MnFeB₃(001) slab in Cmcm, d_slab = 8.8 Å
functional: r2SCAN+rVV10
density of states within about 0.2 eV of the Fermi level: 0.338 states/eV per atom
spin polarisation near the Fermi level: -32.70 %
largest spin moment on one atom: 2.937 μB

SrLaCu₂As₂(112̄0) slab in P3̄m1, d_slab = 8.3 Å
functional: DFT (r2SCAN)
remark: doubtful: the average over energy may be far from the value at the Fermi level itself, and can even change the other way
density of states within about 0.2 eV of the Fermi level: 0.306 states/eV per atom

Ca₃Mg₂Zn₂, (100) slab, approximately 11 Å thick, indexed in the unit cell of the ordered structure
functional: DFT (LDA)
density of states within about 0.2 eV of the Fermi level: 0.872 states/eV per atom

Ca2Zn3Al in Cm, (010) surface, 8.9 Å film
functional: DFT (LDA)
density of states within about 0.2 eV of the Fermi level: 0.643 states/eV per atom

TiRh₃, (111) slab, ≈13 Å thick, Rh → Zn substitution at the outermost Rh sites
functional: DFT (PBEsol)
density of states within about 0.2 eV of the Fermi level: 0.661 states/eV per atom

SrNbIr in P4/nmm, (100) surface, 11.3 Å film
functional: DFT (PBEsol)
density of states within about 0.2 eV of the Fermi level: 1.045 states/eV per atom

Ti3Ru4Al in I4/mmm, (100) surface, 6.4 Å film
functional: hybrid DFT (HSE06)
density of states within about 0.2 eV of the Fermi level: 0.462 states/eV per atom

CaLa, (110) slab, thickness ≈ 10 Å, indexed as {100} in the underlying cubic cell
functional: BEEF-vdW
density of states within about 0.2 eV of the Fermi level: 1.600 states/eV per atom

CaNiGe(100) slab in P4/nmm, d_slab = 10.3 Å
functional: hybrid DFT (HSE06)
density of states within about 0.2 eV of the Fermi level: 0.538 states/eV per atom

Sc₄Pd₂Ag, (0001) slab, approximately 15 Å thick, indexed in the unit cell of the ordered structure
functional: optB88-vdW
density of states within about 0.2 eV of the Fermi level: 1.027 states/eV per atom

Nb₆FeAs₂(101̄0) slab in P6̄2m, d_slab = 18.3 Å
functional: hybrid DFT (HSE06)
density of states within about 0.2 eV of the Fermi level: 0.496 states/eV per atom

ZrIr₂(001) slab in I4₁/amd, d_slab = 18.5 Å
functional: DFT (PBEsol)
density of states within about 0.2 eV of the Fermi level: 0.750 states/eV per atom

PrCoGe₃(100) slab in I4mm, d_slab = 4.2 Å
functional: SOGGA
remark: doubtful
density of states within about 0.2 eV of the Fermi level: 1.820 states/eV per atom
spin polarisation near the Fermi level: 67.47 %
largest spin moment on one atom: 1.985 μB

ScNiCu(100) slab in Cmcm, d_slab = 5.9 Å
functional: hybrid DFT (HSE06)
density of states within about 0.2 eV of the Fermi level: 0.433 states/eV per atom

Hf2IrSi2 in Immm, (100) surface, 5.6 Å film
functional: HSE12+SOC
density of states within about 0.2 eV of the Fermi level: 0.385 states/eV per atom

Pt₅Ni₄Cu(110) slab in P4/mmm, d_slab = 5.7 Å
functional: DFT (LDA)
density of states within about 0.2 eV of the Fermi level: 1.810 states/eV per atom
spin polarisation near the Fermi level: -39.26 %
largest spin moment on one atom: 0.754 μB